First-principles data

- InGa3PSb3 (P3m1): mBEEF mean density of states in a window of roughly ±0.2 eV centred on EF 0.066 states/eV per atom
- Ta2MoSe4Te2 (P3m1), under uniaxial strain of -2.4% in the [11-20] direction: r2SCAN+rVV10 mean density of states in a window of roughly ±0.2 eV centred on EF 0.608 states/eV per atom, elastic strain energy 6.003 meV per atom, stress along the uniaxial loading direction (positive for tension) -3.381 GPa
- SrCa2LaIr (P4/mmm): MS-B86bl mean density of states in a window of roughly ±0.2 eV centred on EF 0.752 states/eV per atom
- 1T-zirconium ditelluride, under uniaxial strain of +1.5% in the [1-100] direction: r2SCAN+D3(BJ) mean density of states in a window of roughly ±0.2 eV centred on EF 0.204 states/eV per atom, avg. Fermi velocity vF 3.712 10⁵ m/s, elastic strain energy 1.424 meV per atom, stress along the uniaxial loading direction (positive for tension) 1.018 GPa
- In3Au4Zn (P4/mmm): DFT (LDA) mean density of states in a window of roughly ±0.2 eV centred on EF 0.406 states/eV per atom
- MgHf4InC2 (P-6m2): hybrid DFT (HSE06) mean density of states in a window of roughly ±0.2 eV centred on EF 0.333 states/eV per atom
- MoNi2 (P6/mmm): rMS-RPBEl mean density of states in a window of roughly ±0.2 eV centred on EF 0.810 states/eV per atom, avg. Fermi velocity vF 4.316 10⁵ m/s
- MnSF (P3m1): rVV10 (remark: not the ground state) mean density of states in a window of roughly ±0.2 eV centred on EF 0.466 states/eV per atom, avg. Fermi velocity vF 2.113 10⁵ m/s, spin polarization near EF 97.60 %, stiffness matrix element C11 77.87 GPa, stiffness matrix element C12 75.40 GPa, stiffness matrix element C13 19.37 GPa
- Hf6CNO (P312), ε = -4.5% along [1-100], all other strain components zero: DFT-PBEsol mean density of states in a window of roughly ±0.2 eV centred on EF 0.656 states/eV per atom, elastic strain energy 34.28 meV per atom, stress along the uniaxial loading direction (positive for tension) -16.55 GPa
- NbVMo2 (P4/mmm): DFT (LDA) mean density of states in a window of roughly ±0.2 eV centred on EF 0.684 states/eV per atom, avg. Fermi velocity vF 6.702 10⁵ m/s
- PdGe (P213), at 5 GPa: optB88-vdW mean density of states in a window of roughly ±0.2 eV centred on EF 0.274 states/eV per atom
- anti-NiAs-type rhodium monoboride: DFT-PBEsol mean density of states in a window of roughly ±0.2 eV centred on EF 0.132 states/eV per atom
- Mn3Pt2 (P4/mmm), -2% uniaxial strain along [100]: AM05 (remark: not the ground state; doubtful) mean density of states in a window of roughly ±0.2 eV centred on EF 0.920 states/eV per atom, spin polarization near EF 11.00 %, maximum atom-resolved spin moment 3.583 μB
- Ti4PtAg (P4/mmm): DFT (r2SCAN) mean density of states in a window of roughly ±0.2 eV centred on EF 0.547 states/eV per atom
- Zr3NbN4 (I4/mmm): DFT (r2SCAN) mean density of states in a window of roughly ±0.2 eV centred on EF 0.381 states/eV per atom
- W2Ti3C5 (P-6m2): hybrid DFT (HSE06) mean density of states in a window of roughly ±0.2 eV centred on EF 0.322 states/eV per atom, spin polarization near EF 48.42 %, maximum atom-resolved spin moment 0.213 μB
- RbRaF6 (Pm-3), -1% uniaxial strain along [001]: r2SCAN+SOC mean density of states in a window of roughly ±0.2 eV centred on EF 1.315 states/eV per atom, elastic strain energy 0.084 meV per atom, stress along the uniaxial loading direction (positive for tension) -0.150 GPa
- AgCoPd2As2 (P-4m2), on the lattice of RhCoPd2As2: HISS (remark: doubtful: the cell isn't fully relaxed) mean density of states in a window of roughly ±0.2 eV centred on EF 0.361 states/eV per atom, spin polarization near EF -3.48 %, maximum atom-resolved spin moment 2.141 μB
- ScPdZnSn (F-43m): DFT (LDA) mean density of states in a window of roughly ±0.2 eV centred on EF 0.444 states/eV per atom, avg. Fermi velocity vF 6.345 10⁵ m/s
- SrCu (Cmcm): BEEF-vdW mean density of states in a window of roughly ±0.2 eV centred on EF 0.587 states/eV per atom, avg. Fermi velocity vF 5.325 10⁵ m/s
- D022 VNi3: DFT (LDA) mean density of states in a window of roughly ±0.2 eV centred on EF 0.673 states/eV per atom, avg. Fermi velocity vF 2.711 10⁵ m/s
- CaAuB (P-6m2): r2SCAN+rVV10 mean density of states in a window of roughly ±0.2 eV centred on EF 0.591 states/eV per atom
- Zn2GaAl (C2/m): DFT (r2SCAN) mean density of states in a window of roughly ±0.2 eV centred on EF 0.288 states/eV per atom, avg. Fermi velocity vF 14.19 10⁵ m/s
- MgZrCu (P4/nmm): AM05 mean density of states in a window of roughly ±0.2 eV centred on EF 0.451 states/eV per atom